Computed values

Nb₂CN (R3̄m), neutral C-on-N antisite, 28-atom cell, μi = μi(pure element) | PBEsol | E_f 1.25 eV
LiNaC₂ (1 0 0) surface (Imm2), thickness t = 8.1 Å | PBE | EA 0.99 eV
MgSbSe3, sheet | PBE+D3 | EA 4.89 eV
Pb₂P₂S₇ (0 0 1) surface (C2), thickness t = 14.6 Å | PW91 (remark: doubtful: it includes the strain energy of another functional's geometry) | specific surface energy 0.12 J/m²